Calculated properties

| crystal | system | theory | result |
|---|---|---|---|
| aqueous [Zr(P$_2$O$_7$)(H$_2$O)$_6$] complex | square antiprismatic, singlet, ligand bound by 2 phosphoryl O; ligand, in any protonation state: pyrophosphate | B3LYP-D4/C-PCM with 12 explicit outer waters | mean bond length from Zr to the ligand's phosphoryl O 2.077 Å; mean bond length from Zr to water 2.285 Å; number of hydrogen bonds donated to the outer waters 7; number of hydrogen bonds accepted from the outer waters 7 |
| aqueous [Zr(HPO4)(OH)(H2O)4]⁺ | pentagonal bipyramidal, singlet, ligand bound by 2 phosphoryl O, protonated at phosphoryl O; ligand, in any protonation state: phosphate | B3LYP-D4/C-PCM with 12 explicit outer waters | mean bond length from Zr to the ligand's phosphoryl O 2.171 Å; mean bond length from Zr to hydroxide 2.022 Å; mean bond length from Zr to water 2.233 Å; number of hydrogen bonds donated to the outer waters 8; number of hydrogen bonds accepted from the outer waters 7 |